Crystal  Method  E − E$_{initial}$ [eV]
Si: the Si(001) surface with 1 P and 2 H added, and 2 Si removed, structure 5aed02  r²SCAN  -0.56